Compound & Case & Method & Remark & Result \\
\hline
N-substituted Si$_3$Ge (P-4m2, 2.08% of Si atoms replaced, dopant density 7.5×10²⁰ cm⁻³) & ordered alloy, periodic array of neutral dopants, site beside 4 Si, at the undoped r2SCAN lattice, site symmetry m, no spin-orbit coupling & LAK on r2SCAN geometries & not checked against measurements & total spin moment per impurity 1 μB; μ(N) 0.06 μB; spin magnetic moment on the atoms coordinating N 0.26 μB \\
nitrided SiO$_2$/Si(001) & O atom (bonded to 2 Si at 1.63 to 1.64 Å with an angle of 142°; 3.2 Å from the defect's centre; 1.7 Å into the amorphous SiO2 from the interface) at a Si dangling bond (backed by three Si, a model of the Pb1 centre) (charge 0; spin moment 1 μB; 0.6 Å into the Si from the interface) in a stack & r2SCAN ΔSCF on HSE06 geometries & atoms' shifts narrowly missed their lab check; one small model of the interface; the mean of any spin-split line & O 1s core-level shift (CLS) referenced to the same atom in the defect-free cell -0.04 eV \\
gas-phase dissociation GeMe3(StBu)⁻ → GeMe3 + StBu⁻ & - & ωB97M-V//ωB97X-D3(BJ) & not checked against measurements; the ion is at best metastable & dissociation energy at 0 K 0.74 eV \\
gaseous PGMEA & name: 1-methoxy-2-propyl acetate & ωB97M-V without VV10//ωB97X-D3(BJ) & - & electric dipole moment 2.16 D; mean static electronic polarisability 13.2 Å^3 \\